{"formula": "combined attack of H3PO4 and H3O⁺ on a Si(OH)3-OSiH3 cluster representing SiO2 with Si–O bond rupture in aqueous medium", "case": "3 further explicit waters, etchant at 1 mol/L, its parts already together, associative path", "xc": "ωB97M-V/SMD//B3LYP-D4", "remark": "this method missed its lab check", "relative free energy of the product complex (PC) at 25 °C, with the sum of the isolated reactants set to zero [kJ mol⁻¹]": 39.0}
{"formula": "wet-etch cleavage of the B–N linkage in B(NH2)2–NHB(NH2)2 by HF2⁻ in aqueous solution, a cluster model for boron nitride", "case": "3 further explicit waters, etchant at 1 mol/L, associative path", "xc": "ωB97M-V/C-PCM//B3LYP-D4", "remark": "this method missed its lab check", "relative free energy of the product complex (PC) at 25 °C, with the sum of the isolated reactants set to zero [kJ mol⁻¹]": -4.9}
{"formula": "aqueous cleavage of the Si-O bond of Si-OH at a corner of the cage Si4O6, whose other corners bear H (a cluster model of SiO2) by OH⁻", "case": "3 further explicit waters, etchant at 1 mol/L, associative path", "xc": "LC-ωPBE-D3(BJ)/SMD//B3LYP-D4", "remark": "this method missed its lab check", "relative free energy of the product complex (PC) at 25 °C, with the sum of the isolated reactants set to zero [kJ mol⁻¹]": -29.9}
{"formula": "HF2⁻-induced splitting of the Hf–N bond in the oxidized hafnium nitride surface model Hf(OH)3-NH2 under aqueous conditions", "case": "3 further explicit waters, etchant at 1 mol/L, a path on which the metal first binds the new group", "xc": "LC-ωPBE-D3(BJ)/SMD//B3LYP-D4", "remark": "this method missed its lab check; includes the metal's uptake of water; the metal may hold too few waters", "relative free energy of the product complex (PC) at 25 °C, with the sum of the isolated reactants set to zero [kJ mol⁻¹]": -172.6}